[PBEsol] PdNiSi [P6_3/mmc]: energy of formation = -0.57 eV/atom
[PET-MAD-S 1.6 (machine-learned potential)] Ga6P5As [P3m1]: volume = 20.6 Å³/atom
[PBE] wolframite-type ScTaO4, uniaxial strain ∥ [001]: -1.5% (remark: doubtful): hole mass (harmonic mean over directions) = 3.164 m_e
[revPBE] InGaPAs [P3m1], +1.2% biaxial strain parallel to (0001): calculated band gap = 0.00 eV
[PBE] HfPd [Pm-3m] (remark: doubtful: the cell isn't fully relaxed): bulk modulus = 152 GPa
[PBE] MnRh2Sn [Fm-3m], same cell size and shape as MnRh2Ge: density of states within about 0.2 eV of the Fermi level = 0.488 states/eV per atom, mean Fermi velocity = 4.219 10⁵ m/s, spin polarisation near the Fermi level = -3.95 %, largest spin moment on one atom = 3.611 μB
[vdW-DF-cx] SnGeSeTe [R3m], uniaxial strain ∥ [0001]: +2%: calculated smallest direct gap = 0.314 eV
[PBEsol] TaNbC2 [Imm2]: volume = 11.3 Å³/atom
[PBEsol] MgGeCS [Pmm2]: density = 3.497 g/cm³, mean distance to the nearest neighbour = 2.104 Å, lattice constant a = 3.347 Å, lattice constant b = 3.630 Å, lattice constant c = 5.511 Å, mean distance from the Mg site to its 2 nearest neighbours = 2.167 Å
[r2SCAN] LiAgCl2 [R-3m], -3% [0001] uniaxial strain, lateral dimensions fixed: mean electron mass = 0.41 m_e
[PBEsol] Ga3AlAs4 [P-4m2], -1% biaxial strain parallel to (001): strain normal to the (001) plane = 0.951 %
[PBE] TiCo6Ge6 [P6/mmm], -1% biaxial strain in the (11-20) plane: density of states within about 0.4 eV of the Fermi level = 0.825 states/eV per atom, energy relative to the unstrained cell = 2.781 meV/atom, mean in-plane stress, positive in tension = -3.784 GPa
[HSE06] SnO2 [C2/c]: calculated smallest direct gap = 2.599 eV; vs measured: SnO2 (rutile, P42/mnm): band gap = 3.5 eV
[PBEsol] AgAu3O2 [R-3m] (remark: without LO-TO splitting): top optical phonon = 565 cm-1
[PET-MAD-S 1.6 (machine-learned potential)] Sn2CGe [R3m]: shear modulus (Hill average) = 35.83 GPa, Young's modulus (Hill average) = 91.98 GPa, elastic constant C11 = 115.5 GPa, elastic constant C12 = 39.86 GPa, elastic constant C13 = 43.29 GPa, elastic constant C33 = 161.9 GPa
[PBEsol] MgNiO2 [R-3m]: largest spin moment on one atom = 1.527 μB
[GFN1-xTB (tight binding)] rock-salt TiN [Fm-3m]: bulk modulus = 237 GPa; vs measured: bulk modulus = 277 GPa
[PBE+D3(BJ)] HfAsI [P3m1], +2% biaxial strain in the (0001) plane: lattice constant a = 3.932 Å, lattice constant c = 6.307 Å, density = 7.479 g/cm³, mean distance to the nearest neighbour = 2.749 Å, shortest distance from As to its first shell of neighbours = 2.610 Å, longest distance from As to its first shell of neighbours = 2.610 Å
[PET-MAD-S 1.6+D3(BJ) (machine-learned potential)] SnSi2N4 [Imma]: volume = 9.8 Å³/atom
[LAK] TaNbN [Cm], +0.8% biaxial strain parallel to (001): calculated band gap = 0.00 eV
[PBE+D3(BJ)] Sn3SiO8 [Cmmm], +2% biaxial strain parallel to (100): hole mass (harmonic mean over directions) = 1.804 m_e, energy relative to the unstrained cell = 13.04 meV/atom, mean in-plane stress, positive in tension = 8.707 GPa
[PBEsol] corundum-type Ga2O3: lattice constant a = 5.005 Å, lattice constant c = 13.45 Å, density = 6.400 g/cm³, mean distance to the nearest neighbour = 1.932 Å, shortest distance from Ga to its first shell of neighbours = 1.932 Å, longest distance from Ga to its first shell of neighbours = 2.078 Å; vs measured: a = 4.982, c = 13.439 Å (corundum), density = 6.44 g/cm³ (α, X-ray density)
[MACE-MPA-0+D3(BJ) (machine-learned potential)] BaSnHf2O6 [Amm2], +1.5% uniaxial strain along [100]: energy relative to the unstrained cell = 2.512 meV/atom, uniaxial stress, positive in tension = 3.649 GPa
[r2SCAN] NbWTi2O8 [Cm], +1% biaxial strain parallel to (001): lattice constant a = 12.64 Å, lattice constant b = 3.887 Å, lattice constant c = 6.573 Å, density = 5.501 g/cm³, mean distance to the nearest neighbour = 1.901 Å, shortest distance from Ti to its first shell of neighbours = 1.738 Å